| compound | space group | functional | result |
|---|---|---|---|
| BiSmS | P4/nmm, No. 129 | the free ion's multiplets | free f ion's effective moment at 300 K 1.6 μB |
| ScLaF6 | Fm-3m, No. 225 | r²SCAN | formation energy -4.28 eV/atom |